Calculated properties

ZrPdAgIn (space group F-43m) was studied in r2SCAN meta-GGA, where its nearest neighbours (Pd–In) equals 2.88 Å, its nearest neighbours (Zr–Ag) equals 2.88 Å and its nearest neighbours (Zr–Pd) equals 2.88 Å.

In₃SnTe₄ (space group I4/mmm) was studied in r2SCAN+rVV10, where its nearest neighbours (In–Te) equals 3.09 Å and its nearest neighbours (Sn–Te) equals 3.12 Å.

Within r2SCAN meta-GGA, Nb₄InGaC₂ (space group P-6m2) is found to have a nearest neighbours (Nb–C) of 2.18 Å, a nearest neighbours (Nb–Ga) of 2.83 Å and a nearest neighbours (Nb–In) of 3.04 Å.

Within r2SCAN meta-GGA, Fe₂Pd₈Au (space group C2/m) is found to have a nearest neighbours (Fe–Pd) of 2.62 Å and a nearest neighbours (Pd–Au) of 2.73 Å.

Rb₂CeAu₂Se₄ (space group C2/m) was studied in r2SCAN+rVV10, where its nearest neighbours (Au–Se) equals 2.58 Å, its nearest neighbours (Ce–Se) equals 2.88 Å and its nearest neighbours (Rb–Se) equals 3.40 Å.

La₄SnCSb (space group Cmcm) was studied in r2SCAN meta-GGA, where its nearest neighbours (La–C) equals 2.42 Å, its nearest neighbours (La–Sn) equals 3.24 Å and its nearest neighbours (La–Sb) equals 3.41 Å.

Within r2SCAN meta-GGA, Mg₄Ag₃Al (space group P4/mmm) is found to have a nearest neighbours (Mg–Ag) of 2.83 Å and a nearest neighbours (Mg–Al) of 2.93 Å.

Within r2SCAN+U+rVV10, K₂MnAuBr₆ (space group I4/m) is found to have a nearest neighbours (Au–Br) of 2.58 Å, a nearest neighbours (Mn–Br) of 2.58 Å and a nearest neighbours (K–Br) of 3.43 Å.

Cs4PaO2(CO3)3 (space group C2/c) was studied in r2SCAN meta-GGA, where its nearest neighbours (C–O) equals 1.25 Å, its nearest neighbours (Pa–O) equals 1.91 Å and its nearest neighbours (Cs–O) equals 3.03 Å.

K₂Sc₂As₂O (space group I4/mmm) was studied in r2SCAN meta-GGA, where its nearest neighbours (Sc–O) equals 2.18 Å, its nearest neighbours (Sc–As) equals 2.83 Å and its nearest neighbours (K–O) equals 3.04 Å.

La₂Zn₃Ga₅ (space group Ibam) was studied in r2SCAN meta-GGA, where its nearest neighbours (Zn–Ga) equals 2.46 Å and its nearest neighbours (La–Ga) equals 3.25 Å.

Within r2SCAN meta-GGA, Sc2Zn2Ga (space group P4/mbm) is found to have a nearest neighbours (Zn–Zn) of 2.42 Å, a nearest neighbours (Zn–Ga) of 2.57 Å and a nearest neighbours (Sc–Zn) of 2.80 Å.